Task: estimate the r2SCAN result for Ba3Pd3Zn (C2/m, monoclinic).
Answer: elastic constant (C46) 1.2 GPa

Task: estimate the r2SCAN+rVV10 result for NaMn(SCN)3·3H2O (P-3, trigonal).
Answer: elastic constant (C11) 38.9 GPa, elastic constant (C12) 20.3 GPa, elastic constant (C13) 11.1 GPa, elastic constant (C33) 24.8 GPa, elastic constant (C44) 8.5 GPa and elastic constant (C14) 3.6 GPa

Task: estimate the r2SCAN result for AgBiF2S (Cmcm, orthorhombic) (remark: elastically unstable).
Answer: elastic constant (C11) 89.5 GPa, elastic constant (C12) 23.3 GPa, elastic constant (C13) 51.0 GPa, elastic constant (C22) 43.0 GPa, elastic constant (C23) 39.2 GPa and elastic constant (C33) 129 GPa

Task: estimate the r2SCAN result for Ag2CuSc3 (P4/mmm, tetragonal).
Answer: elastic constant (C11) 129 GPa, elastic constant (C12) 68.7 GPa, elastic constant (C13) 75.6 GPa, elastic constant (C33) 123 GPa, elastic constant (C44) 50.5 GPa and elastic constant (C66) 43.2 GPa

Q: What does r2SCAN give for Cs3O3PS (P21/m, monoclinic)?
A: The elastic constant (C44) is 14.5 GPa, the elastic constant (C55) is 13.6 GPa, the elastic constant (C66) is 10.9 GPa, the elastic constant (C15) is 2.5 GPa, the elastic constant (C25) is 2.8 GPa and the elastic constant (C35) is 0.4 GPa.

Task: estimate the r2SCAN result for Pd4Ag2Au3 (C2/m).
Answer: elastic constant (C44) 67.2 GPa, elastic constant (C55) 58.0 GPa, elastic constant (C66) 61.8 GPa, elastic constant (C15) 3.0 GPa, elastic constant (C25) -2.1 GPa and elastic constant (C35) 4.3 GPa

Q: What does r2SCAN+rVV10 give for Ba5In2P6 (Pbam, orthorhombic)?
A: The elastic constant (C11) is 99.7 GPa, the elastic constant (C12) is 19.9 GPa, the elastic constant (C13) is 22.9 GPa, the elastic constant (C22) is 77.0 GPa, the elastic constant (C23) is 29.0 GPa and the elastic constant (C33) is 87.0 GPa.

Q: What does r2SCAN give for AgGaS5Zn3 (P1, triclinic)?
A: The elastic constant (C44) is 27.7 GPa, the elastic constant (C55) is 25.5 GPa, the elastic constant (C66) is 24.6 GPa, the elastic constant (C14) is -0.1 GPa, the elastic constant (C15) is 0.0 GPa and the elastic constant (C16) is 0.1 GPa.

Task: estimate the r2SCAN+rVV10 result for C6H8Cu2I2N2 (P-1, triclinic).
Answer: elastic constant (C24) 4.1 GPa, elastic constant (C25) 2.2 GPa, elastic constant (C26) -1.0 GPa, elastic constant (C34) 2.1 GPa, elastic constant (C35) 10.8 GPa and elastic constant (C36) -0.2 GPa

Task: estimate the r2SCAN result for CoGeLu (Pnma, orthorhombic).
Answer: elastic constant (C44) 90.5 GPa, elastic constant (C55) 80.6 GPa and elastic constant (C66) 76.2 GPa

Q: What does r2SCAN give for GaGeNi6 (Fm-3m, cubic)?
A: The elastic constant (C11) is 303 GPa, the elastic constant (C12) is 162 GPa and the elastic constant (C44) is 125 GPa.

Q: What does r2SCAN give for Ti6MnAs2 (P-62m)?
A: The elastic constant (C11) is 249 GPa, the elastic constant (C12) is 102 GPa, the elastic constant (C13) is 86.4 GPa, the elastic constant (C33) is 161 GPa and the elastic constant (C44) is 95.2 GPa.

Q: What does r2SCAN give for Cu2Se2TeZr (C2/m, monoclinic)?
A: The elastic constant (C44) is 18.7 GPa, the elastic constant (C55) is 30.9 GPa, the elastic constant (C66) is 20.2 GPa, the elastic constant (C15) is 9.1 GPa, the elastic constant (C25) is 8.1 GPa and the elastic constant (C35) is 8.3 GPa.

Q: What does r2SCAN give for N2ScTi (P4/mmm, tetragonal)?
A: The elastic constant (C11) is 500 GPa, the elastic constant (C12) is 131 GPa, the elastic constant (C13) is 120 GPa, the elastic constant (C33) is 521 GPa, the elastic constant (C44) is 195 GPa and the elastic constant (C66) is 192 GPa.

Q: What does r2SCAN+rVV10 give for Cu3S8Ta2Tl3 (C2, monoclinic)?
A: The elastic constant (C46) is -0.9 GPa.

Task: estimate the r2SCAN+rVV10 result for LiC5H3O2N4·2H2O (P1, triclinic).
Answer: elastic constant (C11) 36.7 GPa, elastic constant (C12) 37.7 GPa, elastic constant (C13) 18.0 GPa, elastic constant (C22) 52.9 GPa, elastic constant (C23) 25.8 GPa and elastic constant (C33) 91.2 GPa

Q: What does r2SCAN+rVV10 give for defect chalcopyrite cadmium indium selenide?
A: The elastic constant (C11) is 44.5 GPa, the elastic constant (C12) is 26.0 GPa, the elastic constant (C13) is 28.4 GPa, the elastic constant (C33) is 47.2 GPa, the elastic constant (C44) is 24.6 GPa and the elastic constant (C66) is 23.6 GPa.

Task: estimate the r2SCAN result for AgS3SrY (P21/m, monoclinic).
Answer: elastic constant (C11) 72.3 GPa, elastic constant (C12) 31.3 GPa, elastic constant (C13) 39.9 GPa, elastic constant (C22) 121 GPa, elastic constant (C23) 34.7 GPa and elastic constant (C33) 102 GPa

Task: estimate the r2SCAN+U result for Fe2P2O7 (P-1).
Answer: elastic constant (C45) -9.3 GPa, elastic constant (C46) -6.3 GPa and elastic constant (C56) -8.4 GPa

Task: estimate the r2SCAN+rVV10 result for K2S2TeTi (Cmcm, orthorhombic).
Answer: elastic constant (C44) 18.5 GPa, elastic constant (C55) 11.9 GPa and elastic constant (C66) 10.4 GPa

Task: estimate the r2SCAN result for AgAs2La2MnO2 (P-4m2, tetragonal).
Answer: elastic constant (C11) 145 GPa, elastic constant (C12) 51.7 GPa, elastic constant (C13) 55.4 GPa, elastic constant (C33) 82.2 GPa, elastic constant (C44) 33.3 GPa and elastic constant (C66) 51.6 GPa

Task: estimate the r2SCAN result for Ni6SiZr2 (C2/m, monoclinic).
Answer: elastic constant (C46) 17.5 GPa

Q: What does r2SCAN give for Zr4MnPd (P4/mcc)?
A: The elastic constant (C11) is 138 GPa, the elastic constant (C12) is 103 GPa, the elastic constant (C13) is 79.0 GPa, the elastic constant (C33) is 170 GPa, the elastic constant (C44) is 23.1 GPa and the elastic constant (C66) is 7.9 GPa.

Task: estimate the r2SCAN result for vanadium diphosphide (C2/m, monoclinic).
Answer: elastic constant (C11) 394 GPa, elastic constant (C12) 56.1 GPa, elastic constant (C13) 79.1 GPa, elastic constant (C22) 284 GPa, elastic constant (C23) 91.8 GPa and elastic constant (C33) 320 GPa